Calculated properties

crystal  symmetry  system  method  remark  result  measured
SnS<sub>2</sub> (tin sulfide)  -  sheet, double layer, interlayer rotation 180°, S–S eclipsed across the interface  rVV10  -  conduction band minimum below the vacuum level 5.47 eV  -
Cd2ZnHgS2Se2  R3m  1 + 1 superlattice  PBE  -  volume per atom 26.6 Å3/atom  -
AgCuAl  I4mm  -  PBE  -  heat of formation -0.10 eV/atom  -
ordered BeI<sub>0.5</sub>Br<sub>1.5</sub>  Cm  -  r2SCAN+D3(BJ)  -  conduction-band effective mass 0.56 m₀  -
ordered PbS<sub>0.25</sub>Se<sub>0.75</sub>  Pmm2  -  r2SCAN  doubtful: it includes the strain energy of another functional's geometry  heat of formation -0.67 eV/atom  -
ordered Na<sub>0.5</sub>Li<sub>0.5</sub>Se  P3m1  -  r2SCAN  -  heat of formation -0.98 eV/atom  -
TiWAl<sub>2</sub>Co<sub>2</sub> intermetallic  P-4m2  superlattice with a 2 + 2 repeat  EAM (force field)  -  K<sub>0</sub> 148 GPa  -
Hf<sub>2</sub>GeSiO<sub>8</sub>  Cmmm  -  MACE-MPA-0 (machine-learned potential)  -  volume per atom 10.7 Å3/atom  -
BaSrHfZrO<sub>6</sub>  P4mm  superlattice with a 1 + 1 repeat  PET-OMat-S (machine-learned potential)  -  volume per atom 14.7 Å3/atom  -
AuCuPd intermetallic  P2/c  superlattice with a 2 + 2 repeat  PBEsol  -  ρ 14.01 g/cm^3; mean distance to the closest neighbouring atom 2.629 Å; a 6.624 Å; unit-cell parameter b 5.514 Å; length of lattice vector c 4.765 Å; conventional unit cell angle β 90.36 °  -
FeMo intermetallic  P4/mmm  superlattice with a 3 + 3 repeat  PBE  -  ρ 9.181 g/cm^3; mean distance to the closest neighbouring atom 2.592 Å; a 3.074 Å; length of lattice vector c 8.719 Å; mean Mo–neighbor distance (8 nearest neighbors) 2.662 Å; mean Fe–neighbor distance (8 nearest neighbors) 2.569 Å  FeMo (P42/mnm): density 9 g/cm³
LaYH<sub>2</sub>O<sub>4</sub>  Pm  superlattice with a 1 + 1 repeat  PBE  -  hole effective mass m<sub>h</sub>* harmonically averaged over directions 2.175 m₀  -
Na<sub>2</sub>MgGeO<sub>4</sub>  C2/m  -  PBEsol  -  volume per atom 10.3 Å3/atom  -
ZnHg2STe2  P3m1  -  Stillinger-Weber (force field)  -  elastic tensor component C<sub>44</sub> 16.88 GPa; ω<sub>max</sub>(Γ) of the simulation cell 393.7 cm-1  -
Ga2SbAs  Pmm2  3 + 3 superlattice  PBE  -  volume per atom 26.9 Å3/atom  -
BiSbTe<sub>3</sub>  -  sheet  PBE+D3(BJ)  -  conduction band minimum below the vacuum level 4.22 eV  -
InGaSSe  -  sheet, two layers, turned 180°, Se over a hollow  HSE06@PBE  -  calculated electronic band gap 1.84 eV  -
ordered ZnSe<sub>0.5</sub>Te<sub>0.5</sub>  Pmn2<sub>1</sub>  -  PBEsol  -  conduction-band effective mass 0.09 m₀  -
CoNiGe4  R-3m  -  PBE  doubtful: it includes the strain energy of another functional's geometry  heat of formation -0.15 eV/atom  -
cubic LaAlO<sub>3</sub>  Pm-3m  -  SevenNet-l3i5 (machine-learned potential)  -  heat of formation -3.31 eV/atom  La2Al2O6 (R-3c): formation enthalpy -3588 kJ/mol (298 K)
In<sub>2</sub>GaAlAs<sub>2</sub>P<sub>2</sub>  Pmm2  superlattice with a 2 + 2 repeat  GLLB-SC  -  hole effective mass m<sub>h</sub>* harmonically averaged over directions 0.203 m₀  -
In<sub>2</sub>GaAlAs<sub>4</sub> (indium gallium aluminum arsenide)  Pm  -  PBE+D3(BJ)  doubtful: it includes the strain energy of another functional's geometry  heat of formation -0.23 eV/atom  -
Zr<sub>4</sub>CN<sub>3</sub>  C2/m  -  PBEsol  -  volume per atom 12.0 Å3/atom  -
BaSrZrSnO6  P4mm  1 + 1 superlattice  MACE-MPA-0+D3(BJ) (machine-learned potential)  -  volume per atom 14.4 Å3/atom  -